Pd₂CuIn in P4/mmm, no. 123
functional: r2SCAN-L
N(E) within ~0.2 eV of E_F: 0.222 states/eV per atom
⟨v_F⟩: 6.375 10⁵ m/s

RuIr₂ in I4/mmm, no. 139, lattice parameters set to RuPt₂ values
functional: LDA+SOC
N(E) within ~0.2 eV of E_F: 0.942 states/eV per atom
⟨v_F⟩: 5.502 10⁵ m/s

Cu₂In in P4/nmm, no. 129
functional: AM05
N(E) within ~0.2 eV of E_F: 0.366 states/eV per atom

ZrSn₆ in Fm3̄m, no. 225, lattice parameters set to ZrIn₆ values
functional: rSCAN
remark: doubtful: the k-mesh, or the interpolation on it, may be too coarse
N(E) within ~0.2 eV of E_F: 0.626 states/eV per atom

TaCr₂Mn in F4̄3m, no. 216
functional: HISS
N(E) within ~0.2 eV of E_F: 0.253 states/eV per atom
⟨v_F⟩: 4.089 10⁵ m/s

Au₂Ag₃ in R3̄m, no. 166
functional: r²SCAN
N(E) within ~0.2 eV of E_F: 0.255 states/eV per atom

WMoIrCo in Pmmm, no. 47, under biaxial strain of +2.4% in the (001) plane, other dimensions fixed
functional: LDA
N(E) within ~0.2 eV of E_F: 0.593 states/eV per atom
⟨v_F⟩: 5.476 10⁵ m/s

HfNbTi₂N₂ in Pm, no. 6
functional: r2SCAN+SOC
N(E) within ~0.2 eV of E_F: 0.434 states/eV per atom

CaYPt₂ in P4/mmm, no. 123, uniaxial ε_[001] = +1.5%, ε_⊥ = 0
functional: rSCAN
N(E) within ~0.2 eV of E_F: 0.432 states/eV per atom

TiAu₅ in Cmmm, no. 65, external pressure of 20 GPa
functional: r²SCAN
N(E) within ~0.2 eV of E_F: 0.512 states/eV per atom
spin polarization around the Fermi energy: 24.22 %
largest single-site spin moment (m_max): 0.702 Bohr magnetons

InZrCu₄ in F4̄3m, no. 216
functional: MS-PBEl
N(E) within ~0.2 eV of E_F: 0.595 states/eV per atom

Heusler MnNi₂Al
functional: r2SCAN+SOC
N(E) within ~0.2 eV of E_F: 0.633 states/eV per atom
largest single-site spin moment (m_max): 3.716 Bohr magnetons
magnitude of the largest atomic orbital magnetic moment: 0.029 Bohr magnetons

Ag3Zn in I4/mmm
functional: GGA-PBEsol
N(E) within ~0.2 eV of E_F: 0.272 states/eV per atom
⟨v_F⟩: 13.26 10⁵ m/s
unscreened plasma energy averaged over polarisation directions: 9.090 eV
ab-plane unscreened plasma frequency: 8.992 eV
intraband plasma energy for polarisation parallel to the c axis: 9.283 eV
bulk resistivity × MFP, directional mean: 8.174 10⁻¹⁶ Ω m²

famatinite Cu₃SbS₄ in I4̄2m, no. 121, +2% [100] uniaxial strain
functional: mBEEF
N(E) within ~0.2 eV of E_F: 0.166 states/eV per atom

Ag3Al in Imm2
functional: HSE
N(E) within ~0.2 eV of E_F: 0.243 states/eV per atom
⟨v_F⟩: 11.54 10⁵ m/s

V5Si in R-3m
functional: HISS
remark: doubtful: the cells may differ in a second way, such as a distortion that only some of them made, so their differences needn't come from the stated change
N(E) within ~0.2 eV of E_F: 0.573 states/eV per atom